DFT results

Q: What does MPB, on r2SCAN with the gap of HSE06 give for cubic TiSrO3 (space group Pm-3m)?
A: The shortest wavelength at which a waveguide's dispersion is anomalous is 693 nm.

Q: What does MPB, on r2SCAN with the gap of HSE06 give for MoMg3O6 (space group R3)?
A: The shortest wavelength at which a waveguide's dispersion is anomalous is 771 nm.

Q: What does MPB, on r2SCAN with the gap of HSE06 give for ZnY2BaO5 (space group Pnma)?
A: The shortest wavelength at which a waveguide's dispersion is anomalous is 570 nm.

Q: What does MPB, on r2SCAN with the gap of HSE06 give for MoBi3O7 (space group C2)?
A: The shortest wavelength at which a waveguide's dispersion is anomalous is 1067 nm.

Q: What does MPB, on r2SCAN with the gap of HSE06 give for Ti3CaSr2O9 (space group P4/mmm)?
A: The shortest wavelength at which a waveguide's dispersion is anomalous is 688 nm.

Q: What does MPB, on r2SCAN with the gap of HSE06 give for NbBiO4 (space group P-1)?
A: The shortest wavelength at which a waveguide's dispersion is anomalous is 627 nm.

Task: estimate the MPB, on r2SCAN+rVV10 with the gap of HSE06 result for TiPb3O5 (space group P4/nmm).
Answer: shortest wavelength at which a waveguide's dispersion is anomalous 730 nm

Task: estimate the MPB, on r2SCAN with the gap of HSE06 result for CaGe4O9 (space group P321).
Answer: shortest wavelength at which a waveguide's dispersion is anomalous 621 nm